Co8Ge5Si3 [R3] | r2SCAN+rVV10 | density of states within about 0.4 eV of the Fermi energy 0.509 states/eV per atom
trigonal Mg3Ru3Ga2B [P31m, #157], Hg dopant on a Ga site (Hg_Ga), 1 out of 6 | DFT-r2SCAN | density of states within about 0.4 eV of the Fermi energy 0.585 states/eV per atom